monoclinic MgV2Cl6 in No. 12 by rVV10 (remark: not the ground state; doubtful) => harmonic mean of the directional hole effective masses 5.826 m_e
rhombohedral ordered Mg0.5Hg0.5S in No. 166 by GW (G₀W₀@r²SCAN) => theoretical minimum direct energy gap 3.675 eV
hexagonal ordered Zr0.5Ti0.5B2 in No. 191, 2/2 superlattice by PBEsol => room-temperature resistivity 6 μΩ-cm
monoclinic ZrVSi2O7 in No. 5 by CHGNet 0.3.0 (machine-learned potential) => compression modulus 124 GPa